Calculated properties

PBEsol gives a neutral copper vacancy (V_Cu) in 2H-CuInO2 (P63/mmc, no. 194) (32-atom host supercell) a theoretical energy of the lowest unoccupied state relative to the highest occupied state of 0.000 eV.
PBEsol predicts that Cl substituting for O (site 3 of 4) in Cu4InGa3O8 (P-3m1) (4.17% Cl) has a theoretical energy of the lowest unoccupied state relative to the highest occupied state of 0.000 eV.
PBE predicts that a neutral indium vacancy (V_In) (site 4 of 4) in As3Ga2In4P3 (P1, no. 1) (24-atom host supercell) (remark: doubtful: the moment doesn't fit the electron count, so bands are partly filled on this k-mesh) has a theoretical energy of the lowest unoccupied state relative to the highest occupied state of 0.000 eV.
PBE+D3(BJ) gives a neutral hafnium self-interstitial (Hf_i) in Hf4S16Ti3Zr (P-3m1, no. 164) (24-atom host supercell) a theoretical energy of the lowest unoccupied state relative to the highest occupied state of 0.000 eV.
PBE gives a neutral copper antisite on the silver site (Cu_Ag) (site 3 of 3) in Ag7CuO4 (R-3m, no. 166) (24-atom host supercell) a theoretical energy of the lowest unoccupied state relative to the highest occupied state of 0.045 eV.
HSE06 predicts that germanium on the phosphorus site (Ge_P) (next to 1 Al and 3 In) in AlIn2P3 (P3m1, no. 156) (1-in-12 replacement) has a theoretical energy of the lowest unoccupied state relative to the highest occupied state of 0.000 eV.
RPBE gives Cd3Hg2S4Se (R3m) a theoretical energy of the lowest unoccupied state relative to the highest occupied state of 0.184 eV.
PBE+D3(BJ) predicts that Al7S4Se2SnTe2 (Cm, no. 8) (middle dopant–dopant configuration) has a theoretical energy of the lowest unoccupied state relative to the highest occupied state of 0.000 eV.